Within GGA-PBEsol, trigonal Ni<sub>2</sub>Cu<sub>2</sub>LiLa [P-3m1, #164] is found to have a theoretical bandgap energy of 0.00 eV.

hexagonal AlB<sub>2</sub> [P6/mmm, #191] ([11-20]–[1-100] shear strain: +3.6%) was studied in TPSS, where its N(E) within ~0.2 eV of E<sub>F</sub> equals 0.123 states/eV per atom.

Within B3PW91, Al2SnI6 [R3] is found to have a theoretical bandgap energy of 3.23 eV.

trigonal CuNi<sub>2</sub>Co<sub>7</sub> [P3m1, #156] was studied in SevenNet-l3i5 (machine-learned potential), where its atomic volume equals 10.9 A^3/atom.

rhombohedral PbAg<sub>4</sub> [R-3m, #166] was studied in MACE-MPA-0 (machine-learned potential), where its formation energy per atom equals 0.11 eV atom⁻¹.

Within GGA-PBEsol, cubic TaBiSr<sub>2</sub>O<sub>6</sub> [Fm-3m, #225] is found to have an atomic volume of 15.3 A^3/atom.

rhombohedral Sc<sub>2</sub>SbPO<sub>6</sub> [R3m, #160] was studied in WC, where its direction-averaged hole mass m<sub>h</sub> (harmonic mean) equals 4.203 mₑ.

Within mBEEF, MgCd2Sc6In3 [C2/m] is found to have a formation energy per atom of -0.44 eV atom⁻¹.

tetragonal RuV<sub>5</sub> [P4/mmm, #123] was studied in SevenNet-0 (machine-learned potential), where its bulk elastic modulus equals 201 GPa.

Within optB88-vdW, PtSe [R-3m] is found to have a N(E) within ~0.2 eV of E<sub>F</sub> of 0.607 states/eV per atom and an average Fermi velocity of 5.791 10⁵ m/s.

hexagonal HfGe<sub>2</sub> [P6/mmm, #191] was studied in GGA-PBEsol, where its formation energy per atom equals -0.03 eV atom⁻¹.

Within r²SCAN, monoclinic Mn<sub>2</sub>YLaCSi<sub>2</sub> [Cm, #8] is found to have an atomic volume of 17.0 A^3/atom.

Within MEAM (force field), orthorhombic Co<sub>3</sub>Fe<sub>4</sub>Mn [Pmm2, #25] is found to have an atomic volume of 11.6 A^3/atom.

tetragonal Hf<sub>3</sub>MgN<sub>4</sub> [I4/mmm, #139] (ε_[001] = +2.25%, uniaxial) was studied in mBEEF, where its N(E) within ~0.2 eV of E<sub>F</sub> equals 0.188 states/eV per atom, its total energy per atom referenced to zero strain equals 7.522 meV per atom and its axial stress under uniaxial loading (tensile positive) equals 9.551 GPa.

Within HSE06, hexagonal AlCoMg<sub>2</sub> [P6<sub>3</sub>/mmc, #194] (at the lattice parameters of Mg<sub>2</sub>PtAl) is found to have a bulk elastic modulus of 55 GPa.

monoclinic GeH<sub>2</sub>Br<sub>2</sub> [C2/m, #12] was studied in r2SCAN+rVV10, where its effective mass of electrons equals 0.41 mₑ.